DFT results

According to r²SCAN+rVV10, an unsupported 12-cation-layer (101) slab cleaved from ferroelectric o-Hf0.5Zr0.5O2 (Pca21) (polar axis c, Hf and Zr in alternate planes, with 3 H2O taken up on each face and 1 × (H⁺ taken off on the positive face and H⁺ added on the negative face) per 37 Å² cell) (remark: not checked against measurements; the bare film is only metastable; some molecules are loosely bound and turn easily; sensitive to the arrangement of H) has a shift in bulk-based ionization potential from the bare-slab value (averaged over both surfaces) of -0.96 eV.